Calculated properties

At the PBE+D3(BJ) level, 3R-WS2 (R3m) (at 4.5 GPa) shows a lattice constant a of 3.125 Å, a lattice constant c of 17.31 Å, a density of 8.438 g/cm³, a mean distance to the nearest neighbour of 2.394 Å, a shortest distance from S to its first shell of neighbours of 2.393 Å and a longest distance from S to its first shell of neighbours of 2.395 Å. Experimentally, WS2 (3R, R3m) at ambient pressure has a density of 7.73 g/cm³. Experimentally, WS2 (rhombohedral, R3m) at ambient pressure has a = 3.162, c = 18.5 Å.